At the r2SCAN level, rhombohedral Ir3Mg2Ta2 (R-3m) shows an incompressibility of 154 GPa.
At the r2SCAN level, trigonal NScZr (P3m1) shows an incompressibility of 122 GPa.
At the r2SCAN level, cubic Mg3P8Si6 (P4332) shows an incompressibility of 56 GPa.
At the r2SCAN level, tetragonal LaMgOY2 (P4/mmm) shows an incompressibility of 65 GPa.
According to r2SCAN, monoclinic Ba2F6ORh (Cc) has an incompressibility of 66 GPa.
According to r2SCAN, cubic Fe4MnNb (F-43m) has an incompressibility of 161 GPa.
According to r2SCAN, orthorhombic OPdZr3 (Cmcm) has an incompressibility of 160 GPa.
According to r²SCAN+U, triclinic Ag3MnO8P2 (P-1) has an incompressibility of 94 GPa.
According to r2SCAN, tetragonal Pd3Pt4Ta (I4/mmm) has an incompressibility of 234 GPa.
At the r2SCAN level, orthorhombic copper(III) oxide (Fdd2) shows an incompressibility of 118 GPa.
According to r2SCAN, hexagonal RuV3Zr2 (P63/mmc) has an incompressibility of 162 GPa.
According to r2SCAN, tetragonal O5Sc2Se2Ti2 (I4/mmm) has an incompressibility of 46 GPa.